Calculations on ZnGaCu in P4/nmm, tetragonal (lattice fixed to that of CuGaAl) with hybrid DFT (HSE06) yield a density of states within about 0.2 eV of the Fermi level of 0.277 states/eV per atom.
With DFT (r2SCAN), we obtain for V2NiSi2 in P4/mbm a density of states within about 0.2 eV of the Fermi level of 0.847 states/eV per atom.